DFT results

Al1 Ga1 N3 Sc1 (P3m1)
functional: PET-OMAD-S (machine-learned potential)
G<sub>VRH</sub>: 140.8 GPa
isotropic Young's modulus in the Voigt–Reuss–Hill (VRH) scheme: 349.5 GPa
elastic stiffness c11: 453.4 GPa
elastic stiffness c12: 130.7 GPa
elastic stiffness c13: 91.23 GPa
elastic stiffness c33: 489.4 GPa